Simulation summary

crystal; symmetry; functional; Ni 3d contribution to N(E_F) in states per eV per Ni atom; Ru 4d contribution to N(E_F) in states per eV per Ru atom; Ir 5d contribution to N(E_F) in states per eV per Ir atom
Ni-Ru-Ir compound NiRuIr; Imm2, orthorhombic; DFT-r2SCAN; 0.83; 0.97; 0.64